According to PBEsol ΔSCF on r2SCAN+rVV10 geometries, an O atom (bonded to 3 Ta of the surface) of reacted NO (split into N (on Ta) and O (on Ta)) on bare Ta(110) surface (adsorbate coverage of 0.81 per nm²) (remark: not checked against measurements; other products may be lower) has a XPS chemical shift of O 1s vs. O bonded to 2 H in H2O(g) (adsorbate-free surface work function added) of -4.22 eV.
At the r2SCAN ΔSCF on HSE06 geometries level, an O atom (bonded to 2 Al at 1.83 to 1.85 Å and 2 In at 2.26 to 2.34 Å; 4.0 Å from the defect's centre; at the interface) at an O vacancy with 2 N in place of 2 O beside it (charge +4; 0.9 Å into the amorphous Al2O3 from the interface) in a stack of amorphous Al2O3 on bixbyite In2O3(001) (remark: atoms' shifts narrowly missed their lab check; one small model of the interface; includes a wider rearrangement of the stack; atoms move off their sites) shows a core-level O 1s binding-energy shift (relative to the mean line inside the bixbyite In2O3 without the defect) of 1.47 eV.
According to LAK ΔSCF on r2SCAN geometries, an O atom (neighbours In at 2.16 Å (which has 6 O), In at 2.16 Å (6 O), In at 2.18 Å (6 O), In at 2.19 Å (5 O); 3.65 Å from the defect) at an O vacancy (charge +2; the missing O was bonded to 2 In and 1 Ga; nearest metals Ga at 2.1 Å, In at 2.4 Å, In at 2.4 Å, Zn at 2.9 Å and In at 3.5 Å) in amorphous In-Ga-Zn oxide (In:Ga:Zn = 10:1:1) (remark: not checked against measurements; a learned potential made the glass; without the cell's charged background, about 0.2 eV higher per unit of positive charge) has an O 1s XPS binding energy shift vs. the mean over O atoms in the defect-free film of -0.24 eV.
At the PBEsol ΔSCF on r2SCAN+rVV10 geometries level, a surface O atom (bonded to 4 La; 0.8 Å below the adsorbate-free surface's top heavy atom) beside reacted HF (split into F (on La) and H (on O)) on clean hexagonal La2O3(0001) (adsorbate coverage of 0.83 per nm²) (remark: its lab check passed, but had no case like this; the substrate's O line converged slowly; other products may be lower; a little less sure, as it converged slowly) shows an O 1s core-level shift with respect to the substrate line of -0.03 eV.
According to HSE06 ΔSCF on r2SCAN+rVV10 geometries, an O atom (bonded to H and C; accepting an H bond from O, donating 2 H bonds to O) of intact adsorbed acetylacetone (enol) on hydroxylated m-HfO2(-111) surface with terminal OH, bridging OH and H2O coverages of 2.3, 2.3 and 2.3 nm⁻² (adsorbate coverage of 0.76 per nm²) (remark: not checked against measurements; at best metastable, as a reacted form is lower) has a core-electron binding-energy shift of O 1s relative to O bonded to H and C in Hacac vapour of 0.53 eV.
According to HSE06 ΔSCF on r2SCAN+rVV10 geometries, an O atom (bonded to 2 Si and Ge of the surface) of reacted O2 (split into O (on Si) and O (on Ge and Si)) on bare Si0.5Ge0.5(100) in the p(2×2) buckled-dimer reconstruction (adsorbate coverage of 0.82 per nm²) (remark: not checked against measurements; one random arrangement of the alloy; other products may be lower) has an O 1s CLS relative to O coordinated to 2 H in an isolated H2O molecule of -3.42 eV.
At the LAK ΔSCF on r2SCAN geometries level, an O atom (neighbours Zn at 2.18 Å (which has 5 O), In at 2.18 Å (5 O), In at 2.19 Å (6 O), In at 2.41 Å (5 O); 3.36 Å from the defect) at an O vacancy with one H 2.8 Å away (charge -1; as H on metal; the missing O was bonded to 3 In and 1 Ga; the metals nearest to the vacant site are Ga at 1.4 Å, In at 2.0 Å, In at 2.5 Å, In at 3.6 Å and Ga at 3.9 Å) in amorphous In-Ga-Zn-O (In:Ga:Zn = 3:1:1) (remark: not checked against measurements; a learned potential made the glass; metals trap two of the electrons, and in HSE06 such forms are almost never as stable as charge +1; without the cell's charged background, about 0.2 eV higher per unit of positive charge) shows an O 1s XPS binding energy shift vs. the mean over O atoms in the defect-free film of -0.33 eV.
At the r2SCAN ΔSCF level, an O atom (bonded to 2 Zr at 2.13 to 2.31 Å and 2 Hf at 2.17 to 2.30 Å; 3.5 Å from the defect's centre; 4.1 Å into the orthorhombic Hf0.5Zr0.5O2 from the electrode's outer plane that the polarization points away from) at interstitial H (1.5 Å into the orthorhombic Hf0.5Zr0.5O2 from the electrode's outer plane that the polarization points away from) in a stack of W(001)/orthorhombic Hf0.5Zr0.5O2/W(001) stack (remark: atoms' shifts narrowly missed their lab check; one small model of the interface; the shift's zero is unsure by a few tenths of an eV) shows an O 1s core-level shift vs. the average line 3–5.5 Å from the metal in pristine orthorhombic Hf0.5Zr0.5O2 of -0.09 eV.
According to PBEsol ΔSCF on HSE06 geometries, an O atom (bonded to 1 Si at 1.68 Å and 2 Hf at 2.15 to 2.40 Å; bonded to the added Si; 1.3 Å into the amorphous HfO2 from the interface) at an In dangling bond (backed by two As and one O) with Si in place of the In (charge +1; spin moment 1 μB; 0.1 Å into the InAs from the interface) in a stack of HfO2 on the In-terminated (001) face of InAs (remark: atoms' shifts narrowly missed their lab check; one small model of the interface; the mean of any spin-split line) has an O 1s binding energy shift relative to the average inside the defect-free amorphous HfO2 of 0.58 eV.
According to PBEsol ΔSCF on r2SCAN geometries, Na on Mg's site next to Sc on Mg's site in MgO [Fm-3m] (charge 0, atom: O with 4 Mg at 2.03 to 2.14 Å, 1 Sc at 2.08 Å and 1 Na at 2.24 Å, 2.1 Å from the defect) (remark: such values missed their lab check) has an O 1s binding energy shift with respect to the pristine bulk of -0.05 eV.
At the HSE06 ΔSCF level, an O atom (bonded to 3 Al at 1.74 to 1.85 Å; 4.5 Å from the defect's centre; 5.3 Å into the amorphous Al2O3 from the interface) at an O vacancy (charge 0; 3.7 Å into the amorphous Al2O3 from the interface) in a stack of a-Al2O3/a-SiO2 stack (remark: atoms' shifts narrowly missed their lab check; one small model of the interface) shows an O 1s binding energy shift relative to the average inside the defect-free amorphous Al2O3 of -0.18 eV.
According to r2SCAN ΔSCF, an O atom (neighbours Ga at 1.81 Å (which has 4 O), In at 2.11 Å (5 O), In at 2.16 Å (6 O)) in amorphous In-Ga-Zn oxide (In:Ga:Zn = 3:2:1) (defect-free, quenched sample 3) (remark: not checked against measurements; a learned potential made the glass) has an O 1s XPS binding energy shift vs. the mean over O atoms in the defect-free film of -0.08 eV.
At the r2SCAN ΔSCF on HSE06 geometries level, an O atom (bonded to 1 H at 0.97 Å, 1 Si at 1.68 Å and 1 Zr at 2.36 Å; bonded to the added H; 0.3 Å into the amorphous Hf0.5Zr0.5O2 from the SiO2/Hf0.5Zr0.5O2 interface nearest the channel's lower face) at interstitial H (charge +1; 1.0 Å into the amorphous Hf0.5Zr0.5O2 from the SiO2/Hf0.5Zr0.5O2 interface nearest the channel's lower face) in a stack of Hf0.5Zr0.5O2/SiO2 bilayer on (001) silicon (remark: atoms' shifts narrowly missed their lab check; one small model of the interface; a final state kept from drawing electrons into an empty level; includes this model's interface dipole) shows an O 1s core-level shift relative to the mean binding energy inside the defect-free amorphous SiO2 on the channel's upper face of 2.08 eV.
According to r2SCAN ΔSCF, an O atom (neighbours Zn at 1.89 Å (which has 4 O), Zn at 1.91 Å (4 O), In at 2.13 Å (6 O)) in amorphous In-Ga-Zn-O (In:Ga:Zn = 1:1:2) (quenched, defect-free, sample ID 8) (remark: not checked against measurements; a learned potential made the glass) has an O 1s XPS binding energy shift vs. the mean over O atoms in the defect-free film of -0.55 eV.
At the PBEsol ΔSCF on HSE06 geometries level, an O atom (bonded to 1 H at 0.99 Å, 1 Zn at 2.05 Å and 1 In at 2.15 Å; bonded to the added H; 3.4 Å into the amorphous InGaZn4O7 from the interface) at an O vacancy with added NH (charge +6; 1.6 Å into the amorphous InGaZn4O7 from the interface) in a stack of a-HfO2/a-InGaZn4O7 stack (remark: atoms' shifts narrowly missed their lab check; one small model of the interface; includes a wider rearrangement of the stack; an unsure alignment; atoms move off their sites; the passivant doesn't stay bonded at the defect) shows an O 1s binding energy shift relative to the average inside the defect-free amorphous InGaZn4O7 of 0.94 eV, a ΔE_init(O 1s) relative to the mean binding energy inside defect-free a-InGaZn4O7 of 0.44 eV and a final-state term in ΔE_B(O 1s), taking the interior mean of the defect-free amorphous InGaZn4O7 as zero of 0.50 eV.
According to LAK ΔSCF on r2SCAN geometries, an O atom (neighbours Zn at 1.89 Å (which has 4 O), Zn at 1.96 Å (5 O), In at 1.98 Å (5 O); 2.5 Å from the defect) at an O vacancy with one H 3.7 Å away (charge -1; as H on metal; the missing O was bonded to 4 In; the metals nearest to the vacant site are Ga at 1.7 Å, In at 1.7 Å, In at 1.8 Å, In at 3.2 Å and Zn at 3.6 Å) in amorphous In-Ga-Zn-O (In:Ga:Zn = 4:1:1) (remark: not checked against measurements; a learned potential made the glass; it may ionize in a larger cell; metals trap two of the electrons, and in HSE06 such forms are almost never as stable as charge +1; without the cell's charged background, about 0.2 eV higher per unit of positive charge) has an O 1s XPS binding energy shift vs. the mean over O atoms in the defect-free film of -0.75 eV.
At the r2SCAN ΔSCF on r2SCAN+rVV10 geometries level, an O atom (in C5H7O2; bonded to C, and to Y of the surface; accepting an H bond from O) of reacted acetylacetone (enol) (split into C5H7O2 (on Y) and H (on O)) on surface-hydroxylated bixbyite-structured Y2O3(111) bearing 3.1 bridge-bonded OH per nm² (adsorbate coverage of 0.52 per nm²) (remark: not checked against measurements; other products may be lower) shows an O 1s binding energy shift relative to O bonded to C in gas-phase acetylacetone of -1.48 eV, an initial-state part of the O 1s shift (relative to O bonded to C in gaseous Hacac) of -0.24 eV and a final-state shift ΔE_f of the O 1s level relative to O bonded to C in gaseous 2,4-pentanedione of -1.24 eV.
According to r2SCAN ΔSCF, the O–Be complex (O_N–Be_B) in h-BN (at the measured lattice, charge 0, atom: O with 2 B at 1.44 Å and 1 Be at 1.58 Å, part of the defect) (remark: such values missed their lab check) has an O 1s core-level binding energy shift relative to substitutional O on the N site in charge state +1 of -2.02 eV, an initial-state O 1s binding-energy shift with respect to the O_N defect with charge +1 of -2.24 eV and a final-state relaxation contribution to the O 1s BE shift (reference: O on the N sublattice at charge +1) of 0.22 eV.
According to HSE06 ΔSCF on r2SCAN geometries, an O atom (neighbours Zn at 1.89 Å (which has 4 O), Zn at 1.92 Å (4 O), Zn at 2.04 Å (3 O), Zn at 2.10 Å (4 O); 2.46 Å from the defect) at an O vacancy holding one H (charge -1; as H on metal; the missing O was bonded to 4 Zn; nearest metals Zn at 1.6 Å, Zn at 1.6 Å, Zn at 1.8 Å, Zn at 2.1 Å and Zn at 3.3 Å) in amorphous In-Zn oxide (In:Zn = 1:2) (remark: not checked against measurements; a learned potential made the glass; it may ionize in a larger cell; metals trap two of the electrons, and in HSE06 such forms are almost never as stable as charge +1; without the cell's charged background, about 0.2 eV higher per unit of positive charge) has an O 1s XPS binding energy shift vs. the mean over O atoms in the defect-free film of -0.16 eV.
According to r2SCAN ΔSCF on HSE06 geometries, an O atom (bonded to 1 H at 0.96 Å and 2 Ga at 1.86 to 1.99 Å; bonded to the added H; 3.7 Å into the amorphous InGa3Zn2O8 from the interface) at an O vacancy with added H (charge +3; 4.2 Å into the amorphous InGa3Zn2O8 from the interface) in a stack of a-HfO2/a-InGa3Zn2O8 stack (remark: atoms' shifts narrowly missed their lab check; one small model of the interface; includes a wider rearrangement of the stack; atoms move off their sites; the passivant doesn't stay bonded at the defect) has an O 1s binding energy shift with respect to the same atom without the defect of 2.70 eV.
According to PBEsol ΔSCF on HSE06 geometries, an O atom (bonded to 4 Hf at 2.09 to 2.26 Å; 2.5 Å from the defect's centre; 3.9 Å into the amorphous HfO2 from the interface) at an O vacancy (charge 0; 5.3 Å into the amorphous HfO2 from the interface) in a stack of HfO2/Si(001) stack (remark: atoms' shifts narrowly missed their lab check; one small model of the interface) has an O 1s binding energy shift relative to the average inside the defect-free amorphous HfO2 of -0.11 eV, a ΔE_init(O 1s) relative to the mean binding energy inside defect-free a-HfO2 of 0.03 eV and a final-state term in ΔE_B(O 1s), taking the interior mean of the defect-free amorphous HfO2 as zero of -0.14 eV.
At the PBEsol ΔSCF on r2SCAN geometries level, the O–Mg complex (O_P–Mg_In) in indium phosphide (InP) (charge 0, atom: O with 1 Mg at 2.09 Å and 3 In at 2.33 Å, part of the defect) (remark: such values missed their lab check; one k-point can split like atoms by about 0.3 eV) shows an O 1s core-level binding energy shift relative to substitutional O on the P site in charge state +1 of -0.18 eV.
According to r2SCAN ΔSCF on HSE06 geometries, an O atom (bonded to 3 Zr at 2.07 to 2.15 Å; 2.0 Å from the defect's centre; 3.9 Å into the amorphous ZrO2 from the interface) at an O vacancy (charge +2; 5.7 Å into the amorphous ZrO2 from the interface) in a stack of amorphous ZrO2 on amorphous Al2O3 (remark: atoms' shifts narrowly missed their lab check; one small model of the interface; includes a wider rearrangement of the stack) has an O 1s binding energy shift with respect to the same atom without the defect of 1.13 eV.
At the PBEsol ΔSCF on r2SCAN+rVV10 geometries level, an O atom (bonded to C and Ir, and to Ir of the surface; one of 3 alike) of intact adsorbed Ir(acac)3 on bare Ir(111) (coverage 0.63 per nm²) (remark: not checked against measurements) shows a core-level O 1s binding-energy shift (relative to O bonded to C and Ir in gaseous Ir(acac)3, after adding the adsorbate-free surface's work function) of 0.06 eV.